LiBi4Sb3O14 (C2/c) by r²SCAN → density ρ 8.039 g cm⁻³, mean NN distance 2.025 Å, lattice parameter along the a axis 13.02 Å, unit-cell parameter b 7.564 Å, c-axis length 12.26 Å, interaxial angle β in the conventional cell 101.4 deg